B1 magnesia, N–vacancy complex (N_O–V_Mg), charge +1, spin 1, about Cs symmetry, nucleus: Mg with 6 O at 2.03 to 2.26 Å, 2.81 Å from the atom with the most spin, mean of 2 alike
functional: r2SCAN on HSE06 geometries
quadrupole coupling eQVzz/h of ²⁵Mg: 6.55 MHz
net spin on the atom (in its Voronoi cell): 0.006 electrons